First-principles data

ωB97M-V/SMD//B3LYP-D4 with no outer waters gives aqueous-phase [Fe(C₆H₉N₃O₂)(OH)(H₂O)₃]2+ (octahedral, sextet, ligand bound by 1 carboxyl O and 1 ring N, protonated at amine N and ring N; ligand, in any protonation state: L-histidinate) a Fe partial atomic charge (IAO) of 1.88 e, an intrinsic atomic orbital charge on the L-histidinate ligand of 0.40 e, a mean net charge per inner-sphere water molecule in the intrinsic atomic orbital basis of 0.10 e, an IAO charge on the hydroxide ligand of -0.58 e, a most positive H atomic charge (IAO) of 0.444 e and a spin population ρs(Fe) of 4.30.
PBEsol ΔSCF on r2SCAN geometries gives rhenium replacing tungsten (Re_W) in 2H-tungsten diselenide (2H polytype, at the measured lattice, charge -1, atom: W with 6 Se at 2.51 to 2.56 Å, 3.6 Å from the defect) (remark: such values missed their lab check, which had only other elements) a binding-energy shift of the W 4f photoemission peak from its position in the defect-free material of -0.56 eV.